## CoNi3Si8 (Pm-3m), neutral cobalt on the silicon site (Co_{Si}), 24-atom supercell, elemental reference states
PBEsol results
defect formation enthalpy ΔH_f: 1.0 eV

## α-Ta2C
PBEsol results
density of electronic states g(E) within roughly 0.4 eV on either side of the Fermi level: 0.289 states/eV per atom

## L12 Fe3Ni (Pm-3m), (111) surface, 6.0 Å film
PBEsol results
mean nearest-neighbour (NN) spacing: 2.451 angstrom
z_max − z_min of the slab's atomic positions: 4.181 angstrom
shortest interatomic distance d_min: 2.442 angstrom

## YTaSe6 (Pm), 2D form, 1 monolayer
PBE+D3(BJ) results
density of electronic states g(E) within roughly 0.2 eV on either side of the Fermi level: 0.231 states/eV per atom

## ordered Sc0.5In0.5N (Amm2), neutral indium-site vacancy (V_{In}) (site 3 of 3), 24-atom supercell, elemental reference states
optB88-vdW results
remark: doubtful: it includes the strain energy of another functional's geometry
defect formation enthalpy ΔH_f: 4.2 eV

## brookite TiO2, (0 1 0) surface plane, 9.3 Å thick layer
PBE results
calculated energy gap: 2.6 eV
measured: bulk TiO2 (brookite, Pbca): band gap = 3.23 eV

## ordered Ta0.5Nb0.5C (P-6m2), (11-20) surface plane, 11.0 Å thick layer
LDA results
specific surface energy: 2.6 J m-2

## MnAl12 (Im-3), (0 0 1) surface plane, 11.1 Å thick layer
PBEsol results
density of electronic states g(E) within roughly 0.2 eV on either side of the Fermi level: 0.410 states/eV per atom

## orthorhombic NiGe (Pnma), (001) surface, 5.8 Å film
PBE results
specific surface energy: 1.3 J m-2

## ScTaGe4 (F222)
PW91 results
density of electronic states g(E) within roughly 0.4 eV on either side of the Fermi level: 0.369 states/eV per atom

## Ge5Si (Imm2), (0 1 0) surface plane, d_slab = 12.1 Å, hydrogen termination
HSE06@PBE results
ionisation energy: 4.7 eV

## MnGa2S4, sheet
PBE results
lattice parameter along the a axis: 3.732 angstrom
vertical distance between the top and bottom atoms: 9.200 angstrom

## Bi2O2Se (I4/mmm), (1 0 0) surface plane, 5.8 Å thick layer
PBEsol results
E_vac − E_F: 4.3 eV

## Pd2Au3Ag (C2/m), (0 1 0) surface plane, 12.8 Å thick layer
EAM (force field) results
specific surface energy: 1.4 J m-2

## ordered W0.25Mo0.75Te2 (Pmm2), neutral molybdenum-site vacancy (V_{Mo}) (site 1 of 3), 24-atom supercell, elemental reference states
LDA results
remark: doubtful: it includes the strain energy of another functional's geometry
defect formation enthalpy ΔH_f: 3.3 eV

## SiC (Imm2), neutral C vacancy (site 2 of 3), 30-atom cell
PBE results
remark: doubtful: the result may have an error that comes from the set-up or the analysis
mean outward displacement of first-shell atoms from the defect site: 0.313 angstrom

## NaPt3B (P6/mmm), palladium substitutional on platinum (Pd_{Pt}), sublattice concentration 1/18
r²SCAN+D3(BJ)-ATM results
remark: doubtful: it includes the strain energy of another functional's geometry
substitution energy: 0.2 eV

## Al3GaPN3 (P63mc)
PBEsol results
remark: doubtful: it includes the strain energy of another functional's geometry
ΔH_mix relative to Al3GaN4 (P63mc) and Al3GaP4 (P63mc): 172.1 meV per atom

## face-centered cubic Rh, (1 1 1) surface plane, 4.4 Å thick layer
PBEsol results
mean nearest-neighbour (NN) spacing: 2.613 angstrom
z_max − z_min of the slab's atomic positions: 2.108 angstrom
shortest interatomic distance d_min: 2.613 angstrom

## CdCuAl4O8 (F-43m)
MACE-MPA-0 (machine-learned potential) results
transverse wave speed c_T in a polycrystalline solid: 3.781 km/s
Debye temperature Θ_D from the average sound velocity: 579.0 K

## Ba2YTaO6 (Fm-3m)
r2SCAN results
V/N: 15 Å^3/atom

## Zr3W2Si3 (P63/mcm), neutral zirconium on the tungsten site (Zr_{W}), cell size N_atoms = 32
PBEsol results
density of electronic states g(E) within roughly 0.4 eV on either side of the Fermi level: 0.546 states/eV per atom

## FeRu3 (P63/mmc), (0001) surface plane, 10.4 Å thick layer
r2SCAN results
remark: doubtful
density of electronic states g(E) within roughly 0.2 eV on either side of the Fermi level: 1.255 states/eV per atom

## ordered Si0.5Sn0.125Ge0.375 (Pm)
PBE results
calculated energy gap: 0.0 eV

## Ti2NbCN2 (P-3m1), (10-10) surface, 5.3 Å film
optB88-vdW results
calculated energy gap: 0.0 eV

## MoS2, neutral S-on-Mo antisite in a sheet, 36-atom cell
PBEsol results
ionisation energy: 5.6 eV

## InScAl2O6 (P21/c)
r²SCAN+rVV10 results
enthalpy of formation: -2.9 eV/atom

## ScGa3Al2N6 (Cm)
PBE results
lattice parameter along the a axis: 11.80 angstrom
unit cell dimension b: 3.235 angstrom
cell length c: 7.682 angstrom

## anti-CdCl2-type Y2C, (11-20) surface plane, 9.0 Å thick layer
PBE results
specific surface energy: 1.3 J m-2

## Fe3Ni2 (R-3m)
MACE-MPA-0 (machine-learned potential) results
enthalpy of formation: 0.0 eV/atom

## calcite-type FeBO3, silicon substitutional on boron (Si_{B}), Si doping level: 25%
vdW-DF-C09 results
remark: not the ground state
density of electronic states g(E) within roughly 0.4 eV on either side of the Fermi level: 0.525 states/eV per atom
spin polarisation near the Fermi level: -77.84 %
net magnetic moment of the simulation cell (spin only): 18.91 Bohr magnetons
highest spin magnetic moment among all atomic sites: 3.987 Bohr magnetons

## Y2Sc3N5 (Immm), (0 1 0) surface plane, 4.7 Å thick layer
PBEsol results
ionisation energy: 3.1 eV